First-principles data

We ran MACE-MPA-0+D3(BJ) (machine-learned potential) on NaBGeO<sub>4</sub> (space group I-4) and found that its energy of formation is -2.21 eV per atom.
When Zr4GaSi (space group I422) is calculated with HSE06 hybrid DFT, the energy of formation is -0.70 eV per atom.
When YSc<sub>2</sub>In<sub>2</sub>N<sub>5</sub> (space group R-3m) is calculated with r2SCAN meta-GGA, the energy of formation is -1.24 eV per atom.
When tricopper silicide (Cu<sub>3</sub>Si) (space group Cmmm) is calculated with DFT (PBEsol), the energy of formation is -0.04 eV per atom. Experiment gives Cu3Si (phase not stated) a formation enthalpy of -13.6 kJ/mol, or -0.0352 eV/atom.
We ran WC on SrNiCu<sub>2</sub> (space group R-3m) and found that its energy of formation is 0.01 eV per atom.
We ran DFT (PBEsol) on RbSrCO<sub>3</sub>F (space group P-6m2) and found that its energy of formation is -2.50 eV per atom.
When Ta<sub>2</sub>FeCoPd<sub>4</sub> (space group Cmmm) is calculated with PET-OMat-S (machine-learned potential), the energy of formation is -0.27 eV per atom.
We ran MS0 on CaCuSb (space group P6<sub>3</sub>/mmc) and found that its energy of formation is -0.71 eV per atom.
When In4AsSb3 (space group Pmm2) is calculated with r²SCAN+D4, the energy of formation is -0.25 eV per atom.
When YZn<sub>3</sub>Al<sub>2</sub> (space group P6/mmm) is calculated with DFT (PBEsol), the energy of formation is -0.25 eV per atom.
When Mo<sub>2</sub>IrNi (space group P4/mmm) is calculated with r²SCAN+rVV10, the energy of formation is -0.14 eV per atom.
We ran PET-OMAD-S (machine-learned potential) on Cd<sub>4</sub>SnTe<sub>5</sub> (space group Immm) and found that its energy of formation is -0.28 eV per atom.
When K<sub>2</sub>AuAs (space group Cmcm) is calculated with r²SCAN+rVV10, the energy of formation is -0.60 eV per atom.
When AgMnSe<sub>2</sub> (space group I-42d) is calculated with DFT-LDA (remark: not the ground state), the energy of formation is -0.06 eV per atom.
We ran HSE06 hybrid DFT on MoSi<sub>5</sub>C<sub>6</sub> (space group P3m1) (remark: doubtful: it includes the strain energy of another functional's geometry) and found that its energy of formation is -0.08 eV per atom.
When Al2PNbO8 (space group Cmmm) is calculated with RPA@r²SCAN, the energy of formation is -2.71 eV per atom.
When K<sub>2</sub>S<sub>2</sub>O<sub>5</sub> (space group P2<sub>1</sub>/m) is calculated with DFT (PBEsol), the energy of formation is -1.66 eV per atom. Measurements on it find a formation enthalpy of -362.6 kcal/mol (298 K).
When GaAlP<sub>2</sub> (space group Pmn2<sub>1</sub>) is calculated with DFT (PBEsol), the energy of formation is -0.49 eV per atom.
When Na2CaSbH (space group P4/mmm) is calculated with SCAN, the energy of formation is -0.67 eV per atom.
We ran DFT (PBEsol) on Ba3P2O2Te6 (space group P-3m1) and found that its energy of formation is -1.19 eV per atom.
When CaRhNi (space group Imma) is calculated with HSE06 hybrid DFT (remark: doubtful: it includes the strain energy of another functional's geometry), the energy of formation is -0.30 eV per atom.
When Sr<sub>2</sub>CuZn (space group Amm2) is calculated with vdW-DF2, the energy of formation is -0.35 eV per atom.
We ran mBEEF on Na<sub>2</sub>Li<sub>2</sub>HfO<sub>4</sub> (space group C2/m) (remark: doubtful: it includes the strain energy of another functional's geometry) and found that its energy of formation is -2.61 eV per atom.
We ran WC on CsAuZrF<sub>6</sub> (space group C2) (remark: doubtful: it includes the strain energy of another functional's geometry) and found that its energy of formation is -2.74 eV per atom.